- H interstitial near the m-ZrO2(001)/a-SiO2 interface, 6.3 Å into the amorphous SiO2 from interface 1, bonded to 1 O at charge +1, bonded to 1 Si at charge -1, Fermi level at the VBM of monoclinic ZrO2, against H2 molecules: HSE06 (remark: one site in one model; its depth differs with its charge; not checked against measurements) formation energy, charge state -1 5.64 eV
- bulk LaF3 [P-3c1], etch reaction LaF3(s) + 2 NH3(g) → LaF3(NH3)2(g): r2SCAN+rVV10 overall reaction energy per atom removed 2.80 eV